First-principles data

When near-interface H interstitial in the o-HfO₂(100)/a-SiO₂ stack (depth 4.0 Å in o-HfO₂ (from interface 2), 1 O neighbours at q = +1, 3 Hf neighbours at q = -1) is calculated with TASK (remark: one site in one model; shallow levels aren't counted), the stable charge state (EF at VBM of orthorhombic HfO₂) is 1 e and the favored charge state at EF = EC of orthorhombic HfO₂ is -1 e.

We ran TASK on an O vacancy near the interface of orthorhombic HfO₂(100) on amorphous Al₂O₃ (a-Al₂O₃ side, 1.3 Å from interface 1, site with 3 Al nearest neighbors) (remark: one site in one model; shallow levels aren't counted; includes a wider rearrangement of the stack; a lower structure may be missing) and found that its stable charge state (EF at VBM of orthorhombic HfO₂) is 2 e and its favored charge state at EF = EC of orthorhombic HfO₂ is 0.00 e.